Computed values

## the gas-phase reaction MgCp(NMe2) → MgCp + NMe2
ωB97M-V//PBE0-D3(BJ) results
remark: not checked against measurements
BDE_298: 287.8 kJ/mol
reaction Gibbs free energy at 298 K and 1 bar: 236 kJ/mol
reaction Gibbs free energy at 500 K and 1 bar: 199 kJ/mol
reaction Gibbs free energy at 700 K and 1 bar: 163 kJ/mol

## the gas-phase reaction Ge(C5Me5)2 → Ge(C5Me5) + C5Me5
ωB97M-V//PBE0-D3(BJ) results
remark: not checked against measurements
BDE_298: 241.6 kJ/mol
reaction Gibbs free energy at 298 K and 1 bar: 176 kJ/mol
reaction Gibbs free energy at 500 K and 1 bar: 127 kJ/mol
reaction Gibbs free energy at 700 K and 1 bar: 78 kJ/mol

## gas-phase reaction GeMe3(NC4H8) → GeMe3 + NC4H8, NC4H8: pyrrolidino
CCSD(T)//PBE0-D3(BJ) results
remark: not checked against measurements
BDE_298: 322.3 kJ/mol

## gas-phase reaction ScCp2(NCO) → ScCp2 + NCO
r2SCAN-D4//PBE0-D3(BJ) results
remark: not checked against measurements
BDE_298: 481.9 kJ/mol

## gas-phase reaction Y(tBu)3 → Y(tBu)2 + tBu
ωB97M(2)//PBE0-D3(BJ) results
remark: not checked against measurements
BDE_298: 238.9 kJ/mol

## gas-phase reaction PtCl3 → PtCl2 + Cl
PBE0-D3(BJ) results
remark: not checked against measurements; spin-orbit coupling is treated only roughly
BDE_298: 189.5 kJ/mol
ΔS_rxn at 298 K and 1 bar: 98 J/(mol K)

## gas-phase reaction AsBr2 → AsBr + Br
ωB97M-V//PBE0-D3(BJ) results
BDE_298: 242.3 kJ/mol
reaction Gibbs free energy at 298 K and 1 bar: 209 kJ/mol
reaction Gibbs free energy at 500 K and 1 bar: 186 kJ/mol
reaction Gibbs free energy at 700 K and 1 bar: 163 kJ/mol

## gas-phase reaction LaCp2(tBu) → LaCp2 + tBu
CCSD(T)//PBE0-D3(BJ) results
remark: not checked against measurements; a large T1 diagnostic
BDE_298: 241.1 kJ/mol

## the gas-phase reaction GaBr3(NCMe) → GaBr3 + MeCN, NCMe: acetonitrile
ωB97M-V//PBE0-D3(BJ) results
remark: this method missed its lab check
BDE_298: 76.4 kJ/mol
reaction Gibbs free energy at 298 K and 1 bar: 35 kJ/mol
reaction Gibbs free energy at 500 K and 1 bar: 4 kJ/mol
reaction Gibbs free energy at 700 K and 1 bar: -26 kJ/mol

## gas-phase reaction Nb(NtBu)H3 → Nb(NtBu)H2 + H
CCSD(T)//PBE0-D3(BJ) results
remark: not checked against measurements
BDE_298: 303.4 kJ/mol

## gas-phase reaction Al(CF3)Cl2 → AlCl2 + CF3
PBE0-D3(BJ) results
remark: not checked against measurements
BDE_298: 293.7 kJ/mol
ΔS_rxn at 298 K and 1 bar: 160 J/(mol K)

## gas-phase reaction MoO2(OH)2 → MoO2(OH) + OH
PBE0-D3(BJ) results
remark: not checked against measurements
BDE_298: 444.3 kJ/mol
ΔS_rxn at 298 K and 1 bar: 168 J/(mol K)

## gas-phase reaction ZnCl(OPh) → ZnCl + OPh
r2SCAN-D4//PBE0-D3(BJ) results
remark: not checked against measurements
BDE_298: 268.6 kJ/mol

## gas-phase reaction WI5 → WI4 + I
r2SCAN-D4//PBE0-D3(BJ) results
BDE_298: 114.0 kJ/mol

## the gas-phase reaction MgCl(OMe) → MgCl + OMe
ωB97M-V//PBE0-D3(BJ) results
remark: not checked against measurements
BDE_298: 390.3 kJ/mol
reaction Gibbs free energy at 298 K and 1 bar: 345 kJ/mol
reaction Gibbs free energy at 500 K and 1 bar: 313 kJ/mol
reaction Gibbs free energy at 700 K and 1 bar: 281 kJ/mol

## the gas-phase reaction NbBr → Nb + Br
ωB97M(2)//PBE0-D3(BJ) results
remark: not checked against measurements; spin-orbit coupling is treated only roughly
BDE_298: 379.1 kJ/mol

## gas-phase reaction SnH3Ph → SnH3 + Ph
ωB97M-V//PBE0-D3(BJ) results
remark: not checked against measurements
BDE_298: 323.5 kJ/mol
reaction Gibbs free energy at 298 K and 1 bar: 279 kJ/mol
reaction Gibbs free energy at 500 K and 1 bar: 248 kJ/mol
reaction Gibbs free energy at 700 K and 1 bar: 218 kJ/mol

## gas-phase reaction Cr(iPr-fmd)3 → Cr(iPr-fmd)2 + iPr-fmd, iPr-fmd: N,N'-diisopropylformamidinato
ωB97M-V//PBE0-D3(BJ) results
remark: not checked against measurements
BDE_298: 282.0 kJ/mol
reaction Gibbs free energy at 298 K and 1 bar: 209 kJ/mol
reaction Gibbs free energy at 500 K and 1 bar: 158 kJ/mol
reaction Gibbs free energy at 700 K and 1 bar: 109 kJ/mol

## gas-phase reaction SiH2(C2H4) → SiH2 + C2H4
ωB97M-V//PBE0-D3(BJ) results
remark: not checked against measurements
BDE_298: 191.2 kJ/mol
reaction Gibbs free energy at 298 K and 1 bar: 143 kJ/mol
reaction Gibbs free energy at 500 K and 1 bar: 111 kJ/mol
reaction Gibbs free energy at 700 K and 1 bar: 80 kJ/mol

## gas-phase reaction IrCl3 → IrCl2 + Cl
CCSD(T)//PBE0-D3(BJ) results
remark: not checked against measurements; spin-orbit coupling is treated only roughly; the program warned about an electronic state
BDE_298: 211.8 kJ/mol

## gas-phase reaction LaCl2(NH2) → LaCl2 + NH2
ωB97M(2)//PBE0-D3(BJ) results
remark: not checked against measurements
BDE_298: 416.0 kJ/mol

## gas-phase reaction TiEt(NMe2)3 → Ti(NMe2)3 + Et
r2SCAN-D4//PBE0-D3(BJ) results
BDE_298: 241.6 kJ/mol

## gas-phase reaction Hf(OEt)4 → Hf(OEt)3 + OEt
ωB97M-V//PBE0-D3(BJ) results
remark: not checked against measurements
BDE_298: 484.5 kJ/mol
reaction Gibbs free energy at 298 K and 1 bar: 429 kJ/mol
reaction Gibbs free energy at 500 K and 1 bar: 388 kJ/mol
reaction Gibbs free energy at 700 K and 1 bar: 347 kJ/mol

## gas-phase reaction Hf(NMe2)3 → Hf(NMe2)2 + NMe2
ωB97M-V//PBE0-D3(BJ) results
remark: not checked against measurements
BDE_298: 347.0 kJ/mol
reaction Gibbs free energy at 298 K and 1 bar: 295 kJ/mol
reaction Gibbs free energy at 500 K and 1 bar: 258 kJ/mol
reaction Gibbs free energy at 700 K and 1 bar: 222 kJ/mol

## gas-phase reaction MnBr(CO)5 → MnBr(CO)4 + CO
r2SCAN-D4//PBE0-D3(BJ) results
remark: this method missed its lab check
BDE_298: 132.7 kJ/mol

## the gas-phase reaction As(SMe)3 → As(SMe)2 + SMe
ωB97M-V//PBE0-D3(BJ) results
remark: not checked against measurements
BDE_298: 235.8 kJ/mol
reaction Gibbs free energy at 298 K and 1 bar: 183 kJ/mol
reaction Gibbs free energy at 500 K and 1 bar: 147 kJ/mol
reaction Gibbs free energy at 700 K and 1 bar: 111 kJ/mol

## gas-phase reaction MoMe5 → MoMe4 + Me
r2SCAN-D4//PBE0-D3(BJ) results
BDE_298: 118.3 kJ/mol

## the gas-phase reaction HfCl3(OtBu) → HfCl2(OtBu) + Cl
ωB97M(2)//PBE0-D3(BJ) results
remark: not checked against measurements
BDE_298: 510.8 kJ/mol

## gas-phase reaction GeF3(OH) → GeF3 + OH
CCSD(T)//PBE0-D3(BJ) results
remark: not checked against measurements
BDE_298: 444.9 kJ/mol

## gas-phase reaction Ti(OMe)4(NMe3) → Ti(OMe)4 + NMe3
CCSD(T)//PBE0-D3(BJ) results
remark: not checked against measurements
BDE_298: 75.2 kJ/mol

## gas-phase reaction HfCl4(NCMe) → HfCl4 + MeCN, NCMe: acetonitrile
r2SCAN-D4//PBE0-D3(BJ) results
remark: not checked against measurements
BDE_298: 66.7 kJ/mol

## gas-phase reaction Pt(CO)3(NMe3) → Pt(CO)2(NMe3) + CO
ωB97M-V//PBE0-D3(BJ) results
remark: not checked against measurements
BDE_298: 58.9 kJ/mol
reaction Gibbs free energy at 298 K and 1 bar: 11 kJ/mol
reaction Gibbs free energy at 500 K and 1 bar: -24 kJ/mol
reaction Gibbs free energy at 700 K and 1 bar: -58 kJ/mol